Calculated properties

O vacancy with added H near the interface of SiO$_2$ on the polar faces of GaN, 1.4 Å into the amorphous SiO2 from interface 2, the N face, (000-1), of GaN against SiO2 | HISS (remark: one site in one model; a metastable level in HSE06; the passivant doesn't stay bonded at the defect; a nearby site is lower; a lower state of another sort isn't counted; the same calculation in HSE06 missed its lab check) | thermodynamic charge transition level ε(+2/+1) referenced to the GaN valence band maximum 1.21 eV
Al$_2$O$_3$/GaN(0001) with F_N near the interface, 6.2 Å into the GaN from interface 1, the Ga face, (0001), of GaN against Al2O3 | HSE (remark: one site in one model; a metastable level; this method missed its lab check) | thermodynamic charge transition level ε(+2/+1) referenced to the GaN valence band maximum 2.85 eV | thermodynamic charge transition level ε(+1/0) referenced to the GaN valence band maximum 2.40 eV
Ga on Si's site near the interface of Si3N4 on the polar faces of GaN, 5.6 Å into the amorphous Si3N4 from interface 1, the Ga face, (0001), of GaN against Si3N4, at a site bonded to 4 N | r²SCAN (remark: one site in one model; the glass itself may hold the carrier; includes a wider rearrangement of the stack; involves a charge at which the stack's own anions bond to each other; its depth differs with its charge; the same calculation in HSE06 missed its lab check) | thermodynamic charge transition level ε(+1/-1) referenced to the GaN valence band maximum 0.96 eV
Ga vacancy near the pseudomorphic Al$_{0.25}$Ga$_{0.75}$N/GaN(0001) interface, 1.0 Å into the GaN from interface 1, the Ga face, (0001), of GaN against Al0.25Ga0.75N, at a site bonded to 4 N | HSE (remark: one site in one model; a metastable level; the defect moves or rebonds away from this site; this method missed its lab check) | thermodynamic charge transition level ε(+3/+2) referenced to the GaN valence band maximum 0.93 eV | thermodynamic transition level (+3/+2), energy below the conduction band edge of GaN 2.28 eV | thermodynamic charge transition level ε(+3/+2) referenced to the Al$_{0.25}$Ga$_{0.75}$N valence band maximum 1.15 eV | thermodynamic transition level (+3/+2), energy below the conduction band edge of Al$_{0.25}$Ga$_{0.75}$N 2.56 eV
missing aluminum atom near the interface of Al$_{0.5}$Ga$_{0.5}$N coherently grown on GaN(0001), 1.6 Å into the Al0.5Ga0.5N from interface 1, the Ga face, (0001), of GaN against Al0.5Ga0.5N, at a site bonded to 4 N | TASK (remark: one site in one model; the same calculation in HSE06 missed its lab check) | thermodynamic charge transition level ε(0/-1) referenced to the GaN valence band maximum 0.85 eV | thermodynamic charge transition level ε(-1/-2) referenced to the GaN valence band maximum 1.28 eV | thermodynamic charge transition level ε(-2/-3) referenced to the GaN valence band maximum 1.66 eV
interstitial H near the interface of Al2SiO5 on GaN(0001), 5.0 Å into the amorphous Al2SiO5 from interface 1, the Ga face, (0001), of GaN against Al2SiO5, bonded to 1 O at charge +1, bonded to 1 Si at charge -1 | TASK (remark: one site in one model; the same calculation in HSE06 missed its lab check) | thermodynamic charge transition level ε(+1/-1) referenced to the GaN valence band maximum 2.74 eV